Calculated properties

r2SCAN predicts that trisilicon tetranitride in P6_3/m, no. 176 (β-Si3N4-type structure, in compression along [10-10], other stresses relaxed) has a stored elastic energy at 12% strain in compression of 145.9 meV atom⁻¹, a stored elastic energy at 13% strain in compression of 167.8 meV atom⁻¹ and a stored elastic energy at 14% strain in compression of 187.6 meV atom⁻¹.
RPBE predicts that O at an interstitial position in the asymmetric Σ33 interface between (-2 -13 5)- and (-3 -3 2)-faced bcc Mo grains, 33.6° misorientation (site ranked 47 of 90 from the most stable by a learned potential, 0.72 solute atoms per nm²) (remark: not checked against measurements) has a segregation energy, E_seg = E(segregated) − E(most stable site in bulk Mo) of -0.97 eV.